## antipolar orthorhombic (Pbca) HfO2 with Zr on 25% of the cation sites, with the dopants filling adjacent cation planes in turn, normal to the polar phase's c axis, Hf₂₄Zr₈O₆₄ supercell, zero stress
HSE06 on r2SCAN+rVV10 geometries results
remark: not checked against measurements
highest occupied level relative to that of the polar Pca2_1 phase, aligned at the anions: -0.12 eV
conduction-band-minimum shift from the polar Pca21 phase's value, anion-aligned: -0.14 eV

## cation-anion co-doped Hf₀.₅Zr₀.₅O₂ (Nb on 12.5% of metal sites, N on 6.25% of anion sites) in the antipolar orthorhombic Pbca phase, relaxed lattice parameters and positions (zero stress), one Hf₁₄Zr₁₄Nb₄O₆₀N₄ SQS, no configurational averaging
HSE06 on r2SCAN+rVV10 geometries results
remark: not checked against measurements
highest occupied level relative to that of the polar Pca2_1 phase, aligned at the anions: 0.12 eV
conduction-band-minimum shift from the polar Pca21 phase's value, anion-aligned: -0.08 eV

## gallium and fluorine co-doped monoclinic ZrO₂ (P21/c) with cation-site and anion-site dopant fractions of 3.12% and 1.56% respectively, relaxed lattice parameters and positions (zero stress), one Zr₃₁GaO₆₃F SQS, no configurational averaging
HSE06 on r2SCAN+rVV10 geometries results
remark: not checked against measurements
highest occupied level relative to that of the polar Pca2_1 phase, aligned at the anions: 0.03 eV
conduction-band-minimum shift from the polar Pca21 phase's value, anion-aligned: -0.34 eV

## monoclinic (P21/c) HfO2 with Y on 6.25% of the cation sites, Sc on 6.25% of the cation sites and compensating vacancies on 3.12% of the O sites, stress-free, one quasi-random Hf28Y2Sc2O62 cell
HSE06 on r2SCAN+rVV10 geometries results
remark: not checked against measurements
highest occupied level relative to that of the polar Pca2_1 phase, aligned at the anions: -0.04 eV
conduction-band-minimum shift from the polar Pca21 phase's value, anion-aligned: 0.20 eV

## ZrO₂:Y,Si (antipolar Pbca, Y = 12.5% of cations, Si = 6.25% of cations, compensating V_O = 3.12% of O sites), relaxed lattice parameters and positions (zero stress), one Zr₂₆Y₄Si₂O₆₂ SQS, no configurational averaging
HSE06 on r2SCAN+rVV10 geometries results
remark: not checked against measurements
highest occupied level relative to that of the polar Pca2_1 phase, aligned at the anions: -0.08 eV
conduction-band-minimum shift from the polar Pca21 phase's value, anion-aligned: -0.15 eV

## tetragonal (P42/nmc) ZrO₂ co-doped with La on 6.25% and Ge on 3.12% of the cation sites, with compensating vacancies on 1.56% of the O sites, relaxed lattice parameters and positions (zero stress), one Zr₂₉La₂GeO₆₃ SQS, no configurational averaging
HSE06 on r2SCAN+rVV10 geometries results
remark: not checked against measurements
highest occupied level relative to that of the polar Pca2_1 phase, aligned at the anions: -0.13 eV
conduction-band-minimum shift from the polar Pca21 phase's value, anion-aligned: 0.08 eV

## Ti-doped tetragonal Hf₀.₅Zr₀.₅O₂ (P42/nmc) with 12.5% of the cation sites substituted, relaxed lattice parameters and positions (zero stress), one Hf₁₄Zr₁₄Ti₄O₆₄ SQS, no configurational averaging
HSE06 on r2SCAN+rVV10 geometries results
remark: not checked against measurements; the tetragonal cell is distorted, and is tetragonal only on average
highest occupied level relative to that of the polar Pca2_1 phase, aligned at the anions: -0.11 eV
conduction-band-minimum shift from the polar Pca21 phase's value, anion-aligned: 0.15 eV

## ZrO₂:Al,Ti (antipolar Pbca, Al = 12.5% of cations, Ti = 6.25% of cations, compensating V_O = 3.12% of O sites), relaxed lattice parameters and positions (zero stress), one Zr₂₆Al₄Ti₂O₆₂ SQS, no configurational averaging
HSE06 on r2SCAN+rVV10 geometries results
remark: not checked against measurements
highest occupied level relative to that of the polar Pca2_1 phase, aligned at the anions: 0.20 eV
conduction-band-minimum shift from the polar Pca21 phase's value, anion-aligned: 0.21 eV

## t-phase Hf₀.₅Zr₀.₅O₂ (P42/nmc) doped with 6.25% Sc (cation-site basis) and 3.12% F (anion-site basis), relaxed lattice parameters and positions (zero stress), one Hf₁₅Zr₁₅Sc₂O₆₂F₂ SQS, no configurational averaging
HSE06 on r2SCAN+rVV10 geometries results
remark: not checked against measurements
highest occupied level relative to that of the polar Pca2_1 phase, aligned at the anions: -0.14 eV
conduction-band-minimum shift from the polar Pca21 phase's value, anion-aligned: 0.11 eV

## ZrO₂:La,Y (antipolar Pbca, La = 6.25% of cations, Y = 6.25% of cations, compensating V_O = 3.12% of O sites), relaxed lattice parameters and positions (zero stress), one Zr₂₈La₂Y₂O₆₂ SQS, no configurational averaging
HSE06 on r2SCAN+rVV10 geometries results
remark: not checked against measurements; the polar phase is strongly distorted
highest occupied level relative to that of the polar Pca2_1 phase, aligned at the anions: -0.11 eV
conduction-band-minimum shift from the polar Pca21 phase's value, anion-aligned: 0.08 eV

## antipolar orthorhombic (Pbca) ZrO2 with La on 6.25% of the cation sites, Ce on 3.12% of the cation sites and compensating vacancies on 1.56% of the O sites, stress-free, one quasi-random Zr29La2CeO63 cell
HSE06 on r2SCAN+rVV10 geometries results
remark: not checked against measurements
highest occupied level relative to that of the polar Pca2_1 phase, aligned at the anions: -0.07 eV
conduction-band-minimum shift from the polar Pca21 phase's value, anion-aligned: -0.02 eV

## Be-doped tetragonal (P42/nmc) Hf₀.₅Zr₀.₅O₂ with Be on 3.12% of cation sites and compensating vacancies on 1.56% of O sites, relaxed lattice parameters and positions (zero stress), one Zr₁₆Hf₁₅BeO₆₃ SQS, no configurational averaging
HSE06 on r2SCAN+rVV10 geometries results
remark: not checked against measurements
highest occupied level relative to that of the polar Pca2_1 phase, aligned at the anions: -0.08 eV
conduction-band-minimum shift from the polar Pca21 phase's value, anion-aligned: 0.20 eV

## (Sc, Nb) co-doped monoclinic HfO₂ (P21/c) with 6.25% Sc and 6.25% Nb on the cation sites, relaxed lattice parameters and positions (zero stress), one Hf₂₈Sc₂Nb₂O₆₄ SQS, no configurational averaging
HSE06 on r2SCAN+rVV10 geometries results
remark: not checked against measurements
highest occupied level relative to that of the polar Pca2_1 phase, aligned at the anions: 0.03 eV
conduction-band-minimum shift from the polar Pca21 phase's value, anion-aligned: -0.07 eV

## Ga-doped monoclinic ZrO₂ (P21/c) with Ga on 6.25% of cation sites and charge-compensating vacancies on 1.56% of O sites, relaxed lattice parameters and positions (zero stress), one Zr₃₀Ga₂O₆₃ SQS, no configurational averaging
HSE06 on r2SCAN+rVV10 geometries results
remark: not checked against measurements
highest occupied level relative to that of the polar Pca2_1 phase, aligned at the anions: 0.03 eV
conduction-band-minimum shift from the polar Pca21 phase's value, anion-aligned: 0.07 eV

## Mn-doped tetragonal (P42/nmc) HfO₂ with Mn on 6.25% of cation sites and compensating vacancies on 3.12% of O sites, relaxed lattice parameters and positions (zero stress), one Hf₃₀Mn₂O₆₂ SQS, no configurational averaging
HSE06 on r2SCAN+rVV10 geometries results
remark: not checked against measurements; the tetragonal cell is distorted, and is tetragonal only on average
highest occupied level relative to that of the polar Pca2_1 phase, aligned at the anions: -0.20 eV
conduction-band-minimum shift from the polar Pca21 phase's value, anion-aligned: 0.84 eV

## (Y, Ta) co-doped monoclinic ZrO₂ (P21/c) with 6.25% Y and 6.25% Ta on the cation sites, relaxed lattice parameters and positions (zero stress), one Zr₂₈Y₂Ta₂O₆₄ SQS, no configurational averaging
HSE06 on r2SCAN+rVV10 geometries results
remark: not checked against measurements
highest occupied level relative to that of the polar Pca2_1 phase, aligned at the anions: -0.01 eV
conduction-band-minimum shift from the polar Pca21 phase's value, anion-aligned: -0.18 eV

## tetragonal polymorph of Hf₀.₅Zr₀.₅O₂ (P42/nmc) with 12.5% of its cation sites taken by Sc and 12.5% by Nb, relaxed lattice parameters and positions (zero stress), one Hf₁₂Zr₁₂Sc₄Nb₄O₆₄ SQS, no configurational averaging
HSE06 on r2SCAN+rVV10 geometries results
remark: not checked against measurements
highest occupied level relative to that of the polar Pca2_1 phase, aligned at the anions: -0.19 eV
conduction-band-minimum shift from the polar Pca21 phase's value, anion-aligned: 0.15 eV

## Sr:HfO₂ in the antipolar Pbca phase, 6.25 cation% Sr, with compensating V_O on 3.12% of O sites, relaxed lattice parameters and positions (zero stress), one Hf₃₀Sr₂O₆₂ SQS, no configurational averaging
HSE06 on r2SCAN+rVV10 geometries results
remark: not checked against measurements
highest occupied level relative to that of the polar Pca2_1 phase, aligned at the anions: -0.05 eV
conduction-band-minimum shift from the polar Pca21 phase's value, anion-aligned: 0.55 eV

## monoclinic (P21/c) ZrO2 with Cr on 12.5% of the cation sites and compensating vacancies on 3.12% of the O sites, stress-free, one quasi-random Zr28Cr4O62 cell
HSE06 on r2SCAN+rVV10 geometries results
remark: not checked against measurements
highest occupied level relative to that of the polar Pca2_1 phase, aligned at the anions: -0.11 eV
conduction-band-minimum shift from the polar Pca21 phase's value, anion-aligned: -0.09 eV

## tetragonal (P42/nmc) HfO₂ co-doped with Y on 12.5% and Ge on 6.25% of the cation sites, with compensating vacancies on 3.12% of the O sites, relaxed lattice parameters and positions (zero stress), one Hf₂₆Y₄Ge₂O₆₂ SQS, no configurational averaging
HSE06 on r2SCAN+rVV10 geometries results
remark: not checked against measurements; the tetragonal cell is distorted, and is tetragonal only on average
highest occupied level relative to that of the polar Pca2_1 phase, aligned at the anions: -0.08 eV
conduction-band-minimum shift from the polar Pca21 phase's value, anion-aligned: 0.59 eV

## V-substituted HfO₂ in the antipolar orthorhombic Pbca structure with 12.5% dopant and 3.12% compensating vacancies, both on the cation sublattice, relaxed lattice parameters and positions (zero stress), one Hf₂₇V₄O₆₄ SQS, no configurational averaging
HSE06 on r2SCAN+rVV10 geometries results
remark: not checked against measurements
highest occupied level relative to that of the polar Pca2_1 phase, aligned at the anions: 0.07 eV
conduction-band-minimum shift from the polar Pca21 phase's value, anion-aligned: -0.42 eV

## Sb-doped monoclinic Hf₀.₅Zr₀.₅O₂ (P21/c) with Sb on 18.8% of cation sites and charge-compensating vacancies on 4.69% of O sites, relaxed lattice parameters and positions (zero stress), one Hf₁₃Zr₁₃Sb₆O₆₁ SQS, no configurational averaging
HSE06 on r2SCAN+rVV10 geometries results
remark: not checked against measurements
highest occupied level relative to that of the polar Pca2_1 phase, aligned at the anions: 0.23 eV
conduction-band-minimum shift from the polar Pca21 phase's value, anion-aligned: -0.40 eV

## 12.5 cat% Y-doped t-ZrO₂ (P42/nmc) with charge-compensating vacancies on 3.12% of the oxygen sites and dopants filling, one after another, neighboring cation layers normal to the polar-phase b axis, Zr₂₈Y₄O₆₂ supercell, zero stress
HSE06 on r2SCAN+rVV10 geometries results
remark: not checked against measurements; the polar phase is strongly distorted
highest occupied level relative to that of the polar Pca2_1 phase, aligned at the anions: -0.08 eV
conduction-band-minimum shift from the polar Pca21 phase's value, anion-aligned: 0.10 eV

## nonpolar orthorhombic Pbcn HfO₂ co-doped with 6.25% Nb on the cation sublattice and 3.12% N on the anion sublattice, relaxed lattice parameters and positions (zero stress), one Hf₃₀Nb₂O₆₂N₂ SQS, no configurational averaging
HSE06 on r2SCAN+rVV10 geometries results
remark: not checked against measurements
highest occupied level relative to that of the polar Pca2_1 phase, aligned at the anions: -0.12 eV
conduction-band-minimum shift from the polar Pca21 phase's value, anion-aligned: 0.18 eV

## Ni:Hf₀.₅Zr₀.₅O₂ in the antipolar Pbca phase, 6.25 cation% Ni, with compensating V_O on 3.12% of O sites, relaxed lattice parameters and positions (zero stress), one Hf₁₅Zr₁₅Ni₂O₆₂ SQS, no configurational averaging
HSE06 on r2SCAN+rVV10 geometries results
remark: not checked against measurements
highest occupied level relative to that of the polar Pca2_1 phase, aligned at the anions: -0.15 eV
conduction-band-minimum shift from the polar Pca21 phase's value, anion-aligned: -0.23 eV

## tetragonal (P42/nmc) HfO₂ co-doped with La on 3.12% and Sc on 3.12% of the cation sites, with compensating vacancies on 1.56% of the O sites, relaxed lattice parameters and positions (zero stress), one Hf₃₀LaScO₆₃ SQS, no configurational averaging
HSE06 on r2SCAN+rVV10 geometries results
remark: not checked against measurements; the tetragonal cell is distorted, and is tetragonal only on average
highest occupied level relative to that of the polar Pca2_1 phase, aligned at the anions: -0.06 eV
conduction-band-minimum shift from the polar Pca21 phase's value, anion-aligned: 0.83 eV

## Sc-doped tetragonal (P42/nmc) ZrO₂ with Sc on 6.25% of cation sites and compensating vacancies on 1.56% of O sites, relaxed lattice parameters and positions (zero stress), one Zr₃₀Sc₂O₆₃ SQS, no configurational averaging
HSE06 on r2SCAN+rVV10 geometries results
remark: not checked against measurements
highest occupied level relative to that of the polar Pca2_1 phase, aligned at the anions: -0.15 eV
conduction-band-minimum shift from the polar Pca21 phase's value, anion-aligned: 0.52 eV

## monoclinic (P21/c) HfO2 with Nb on 3.12% of the cation sites and N on 1.56% of the anion sites, stress-free, one quasi-random Hf31NbO63N cell
HSE06 on r2SCAN+rVV10 geometries results
remark: not checked against measurements
highest occupied level relative to that of the polar Pca2_1 phase, aligned at the anions: -0.10 eV
conduction-band-minimum shift from the polar Pca21 phase's value, anion-aligned: -0.04 eV

## orthorhombic HfO₂ (Pbcn, nonpolar) with cation substitution levels of 6.25% Al and 3.12% Ce and a compensating O-site vacancy fraction of 1.56%, relaxed lattice parameters and positions (zero stress), one Hf₂₉Al₂CeO₆₃ SQS, no configurational averaging
HSE06 on r2SCAN+rVV10 geometries results
remark: not checked against measurements
highest occupied level relative to that of the polar Pca2_1 phase, aligned at the anions: -0.32 eV
conduction-band-minimum shift from the polar Pca21 phase's value, anion-aligned: 0.34 eV

## monoclinic P21/c phase of ZrO₂ with 6.25 cat.% Sn and an uncompensated O-vacancy site fraction of 1.56%, relaxed lattice parameters and positions (zero stress), one Zr₃₀Sn₂O₆₃ SQS, no configurational averaging
HSE06 on r2SCAN+rVV10 geometries results
remark: not checked against measurements
highest occupied level relative to that of the polar Pca2_1 phase, aligned at the anions: 0.11 eV
conduction-band-minimum shift from the polar Pca21 phase's value, anion-aligned: 0.08 eV

## monoclinic (P21/c) Hf0.5Zr0.5O2 with Si on 9.38% of the cation sites, stress-free, one quasi-random Zr15Hf14Si3O64 cell
HSE06 on r2SCAN+rVV10 geometries results
remark: not checked against measurements; the monoclinic phase is strongly distorted
highest occupied level relative to that of the polar Pca2_1 phase, aligned at the anions: -0.03 eV
conduction-band-minimum shift from the polar Pca21 phase's value, anion-aligned: 0.13 eV

## tetragonal (P42/nmc) ZrO2 with Al on 6.25% of the cation sites, Sc on 6.25% of the cation sites and compensating vacancies on 3.12% of the O sites, stress-free, one quasi-random Zr28Al2Sc2O62 cell
HSE06 on r2SCAN+rVV10 geometries results
remark: not checked against measurements; a more distorted form of the stress-free polar phase is lower; the tetragonal cell is distorted, and is tetragonal only on average
highest occupied level relative to that of the polar Pca2_1 phase, aligned at the anions: -0.06 eV
conduction-band-minimum shift from the polar Pca21 phase's value, anion-aligned: 0.17 eV